DFT results

| Crystal | Symmetry | Case | Theory | Result |
|---|---|---|---|---|
| Bi2Sb4SeTe8 | P3m1 | +6.75% shear strain between [1-100] and [11-20] | HSE06+D3 | average nearest-neighbor distance 2.959 Å; minimum first-shell coordination distance d_min of Bi 3.006 Å; maximum distance from Bi to its first-shell neighbors 3.232 Å |
| Ba3SSe2 | P-3m1 | +2% biaxial strain in the (11-20) plane, other dimensions held | HSE | average nearest-neighbor distance 3.298 Å; minimum first-shell coordination distance d_min of Se 3.334 Å; maximum distance from Se to its first-shell neighbors 3.363 Å |
| CrPd2 | P21/m | (001)-plane biaxial strain: +2.4%, cell clamped out of plane | GGA-PBEsol | average nearest-neighbor distance 2.673 Å; minimum first-shell coordination distance d_min of Pd 2.672 Å; maximum distance from Pd to its first-shell neighbors 2.798 Å |
| ordered Ta0.5Nb0.5As0.5P0.5 | Cm | sheared by +3% between the [100] and [010] axes | r²SCAN | average nearest-neighbor distance 2.546 Å; minimum first-shell coordination distance d_min of Ta 2.529 Å; maximum distance from Ta to its first-shell neighbors 2.641 Å |
| Hf4CN3 | C2/c | sheared by +4.5% between the [010] and [100] axes | r²SCAN | average nearest-neighbor distance 2.235 Å; minimum first-shell coordination distance d_min of N 2.238 Å; maximum distance from N to its first-shell neighbors 2.337 Å |
| Ba2RhPdSn4 | Amm2 | (100)-plane biaxial strain: +3%, cell clamped out of plane | r²SCAN | average nearest-neighbor distance 2.979 Å; minimum first-shell coordination distance d_min of Pd 2.813 Å; maximum distance from Pd to its first-shell neighbors 2.821 Å |
| GdCoSn2 | Cmmm | on the lattice of GdCoGa2 | GGA-PBEsol | average nearest-neighbor distance 2.500 Å; mean distance between the Sn site and its first-shell neighbors 2.430 Å |
| CoPd2 | Immm | up-up-down-down antiferromagnetic order | GGA-PBEsol | average nearest-neighbor distance 2.620 Å |
| Na2FeGeS4 | C2 | spiral order, spins rotating in 120° steps | GGA-PBEsol | average nearest-neighbor distance 2.384 Å |
| MgMnCu4Zn2 | P4/mmm | (100)-plane biaxial strain: +3%, cell clamped out of plane | r²SCAN | average nearest-neighbor distance 2.589 Å; minimum first-shell coordination distance d_min of Mn 2.579 Å; maximum distance from Mn to its first-shell neighbors 2.614 Å |
| ZrW3O8 | Cm | fixed ZrTi3O8 cell | r²SCAN | average nearest-neighbor distance 1.897 Å; mean distance between the W site and its first-shell neighbors 2.028 Å |
| Lu2SeO5 | Aem2 | on the lattice of Bi2SeO5 | r2SCAN+D3(BJ) | average nearest-neighbor distance 1.914 Å; mean distance between the Lu site and its first-shell neighbors 2.172 Å |